Calculated properties

reaction Ti(N(CH3)2)(NH2)* → Ti(N(CH3)2)(NH)* + H* on N/Ti-terminated TiN(100) by optB88-vdW//rev-vdW-DF2 (remark: this method puts whole depositions too far uphill) → reaction energy (each species adsorbed separately) 0.61 eV
RuO2(ads) → RuO(ads) + O(ads) on Al-terminated RuAl(100) by rev-vdW-DF2 (remark: this method puts whole depositions too far uphill) → reaction energy (each species adsorbed separately) 0.04 eV
MoO2(NH3)Cl2* dissociation to MoO2(NH3)Cl* and Cl* on the Mo/N termination of β-Mo2N(001) by RPBE//rev-vdW-DF2 (remark: this method puts whole depositions too far uphill) → reaction energy (each species adsorbed separately) 0.29 eV
native oxide of molybdenum, modeled as amorphous MoO3 with 4.1 OH per nm², reaction butanal → C4H7O* + H* (by C-H scission), 1.46 nm² surface unit cell by rev-vdW-DF2//r2SCAN+rVV10 (remark: not checked against measurements; one patch of a glass that a learned potential made) → reaction energy (from the separated reactants to the adsorbed products) -0.32 eV
reaction CoO(iPr-amd)* → CoO* + iPr-amd* on Co(0001), iPr-amd: N,N'-diisopropylacetamidinate by RPBE//rev-vdW-DF2 (remark: this method puts whole depositions too far uphill) → reaction energy (each species adsorbed separately) 0.58 eV
AlH3Br(ads) → AlH2Br(ads) + H(ads) on Al-terminated Al3Ta(110) by RPBE//rev-vdW-DF2 (remark: this method puts whole depositions too far uphill) → reaction energy (each species adsorbed separately) 0.05 eV
dissociation of Si2H6* into SiH3SiH2* and H* on the Si-terminated C54 TiSi2(111) surface precovered with 10.3 Cl atoms/nm², 1.36 nm² surface supercell by RPBE//rev-vdW-DF2 (remark: not checked against measurements; the surface itself rearranges; the layer rearranges into a lower form than its reference; an adsorbed state may be short-lived; it may split as it lands; the layer rearranges into a higher form than its reference, and a lower one may exist; the layer has a lower arrangement that the search missed; may include a further rebuilding of the surface) → reaction energy (each species adsorbed separately) 0.48 eV
formation of TiCpCl2* + AlClI3* from TiCpCl3* + AlI3* on the Al-terminated Al3Ti(110) slab by r2SCAN+rVV10//rev-vdW-DF2 (remark: this method puts whole depositions too far uphill; may include the slab's own magnetism; a bond is so stretched that an adsorbate may be little more than its pieces) → reaction energy (each species adsorbed separately) -0.15 eV
the reaction HCOOH* → HCOO* + H* on Rh(111) precovered with 1.9 (Cp) per nm², 1.57 nm² cell by rev-vdW-DF2 (remark: not checked against measurements; an adsorbed state may be short-lived) → reaction energy (each species adsorbed separately) -0.78 eV
a-SiO2 with a surface OH coverage of 4.1 per nm², reaction [C4H10O2Si]H* + MoO2Cl2 → [C4H10O2Si]MoO2Cl* + HCl at a full inhibitor layer of butyltrihydroxysilane (bound by Si(nBu)(OH)3 + H* → SiC4H11O2* + H2O; 2.8 per nm²), less one molecule per cell,, 1.45 nm² surface unit cell by ωB97M-V//r2SCAN+rVV10 (remark: not checked against measurements; one patch of a glass that a learned potential made; the separated products may be too high; the slab has a lower form) → reaction energy (from the separated reactants to the separated products) -0.33 eV
the reaction Ru(chd)(CO)* → Ru(chd)* + CO* on Ru/Si-terminated CsCl-type RuSi(110), chd: 1,3-cyclohexadiene by r2SCAN+rVV10//rev-vdW-DF2 (remark: this method puts whole depositions too far uphill) → reaction energy (each species adsorbed separately) 0.17 eV
CI* → C* + I* on Ru(0001) by optB88-vdW//rev-vdW-DF2 (remark: not checked against measurements) → reaction energy (each species adsorbed separately) -1.81 eV
surface reaction Al(C2H5)Cl2_ads → Al(C2H5)Cl_ads + Cl_ads on RhAl(110), Al/Rh termination by r2SCAN+rVV10//rev-vdW-DF2 (remark: this method puts whole depositions too far uphill) → reaction energy (each species adsorbed separately) -0.03 eV
α-AlF3(01-12) with one added AlF3 unit, ligand transfer F* + BCl3 → Cl* + BFCl2, which hands Cl to the added Al atom (originally bonded to 5 F; already with 2 Cl in place of as many F), 1.92 nm² cell by RPBE//r2SCAN+rVV10 (remark: not checked against measurements; other bonds change too; the product has a lower form) → reaction energy (from the separated reactants to the separated products) 0.30 eV, desorption energy of the gaseous product -0.48 eV
reaction Cu(Cp)* + O* → Cu* + cyclo[CH(O)CHCHCHCH]* on Cu(111) by r2SCAN+rVV10//rev-vdW-DF2 (remark: this method puts whole depositions too far uphill) → reaction energy (each species adsorbed separately) 0.94 eV
surface reaction CH3N(CH3)CH2CHN(CH2)CH3_ads → CH3N(CH3)CH2CN(CH2)CH3_ads + H_ads on CoAl(110), Al/Co termination by rev-vdW-DF2 (remark: not checked against measurements) → reaction energy (each species adsorbed separately) -0.27 eV
*MoOI3 → *MoOI2 + *I on Mo(110) predosed with silicon to 14.3 atoms nm⁻², 1.12 nm² surface supercell by RPBE//rev-vdW-DF2 (remark: this method puts whole depositions too far uphill; the surface itself rearranges) → reaction energy (each species adsorbed separately) 0.24 eV
Cu2O(100) with 5.6 bridging OH per 100 Å² (model for the native oxide on copper), reaction [C4H9O3P]H* + Hf(NMe2)4 → [C4H9O3P]Hf(NMe2)3* + HNMe2 (Hf(NMe2)4 = tetrakis(dimethylamido)hafnium) at a full inhibitor layer of butylphosphonic acid (bound by BuPO3H2 + OH* → PC4H10O3* + H2O; 5.6 per nm²), less one molecule per cell,, 1.43 nm² surface unit cell by optB88-vdW//r2SCAN+rVV10 (remark: not checked against measurements; a surface atom is drawn up, over an unknown barrier; its electronic state is in doubt; other bonds change too; the reference layer relaxed to a lower form) → reaction energy (from the separated reactants to the adsorbed products) -0.78 eV, reaction energy (from the separated reactants to the separated products) -0.21 eV
the reaction Ir(CF3C(O)CC(CF3)O)* → Ir* + CF3C(O)CC(CF3)O* on Ir(211) by RPBE//rev-vdW-DF2 (remark: this method puts whole depositions too far uphill) → reaction energy (each species adsorbed separately) -0.23 eV
otherwise hydrogen-covered silicon (001)-(2×1) surface, reaction AsH2* + H* → AsH* + H2(g) (elimination from an adsorbed fragment; the group's H leaves with the other site's H) at neighbouring atoms of two dimers in one row (Si-AsH2 and Si-H), surface cell area 2.36 nm² by HSE06-D3(BJ)//r2SCAN+rVV10 (remark: not checked against measurements; its electronic state is in doubt; the path's product lies well above the lowest) → reaction energy (to the separated products) 2.11 eV, desorption energy of the gaseous product 0.06 eV
OH-terminated wz-CoO(0001), 5.7 bridge-bonded OH per nm², a model for cobalt's native oxide, reaction RuCp2 → Ru(C5H5)* + C5H5* (RuCp2 = bis(cyclopentadienyl)ruthenium), 1.40 nm² surface unit cell by r2SCAN+rVV10 (remark: not checked against measurements) → reaction energy (from the separated reactants to the adsorbed products) 0.46 eV
ZnF2(110), ligand transfer F* + Hhfac → hfac* + HF, which hands hfac to a top Zn atom (originally bonded to 5 F), surface unit cell of 1.65 nm² by r2SCAN+rVV10 (remark: not checked against measurements; the product has a lower form) → reaction energy (from the separated reactants to the separated products) -0.15 eV
the reaction MoOCl2* → MoCl2* + O* on Si-terminated Mo5Si3(110) by r2SCAN+rVV10//rev-vdW-DF2 (remark: this method puts whole depositions too far uphill) → reaction energy (each species adsorbed separately) -0.74 eV
reaction of adsorbed NH with adsorbed O to give adsorbed OH and adsorbed N on the Si-terminated (111) surface of CoSi2 by rev-vdW-DF2 (remark: not checked against measurements; the surface itself rearranges) → reaction energy (each species adsorbed separately) 0.37 eV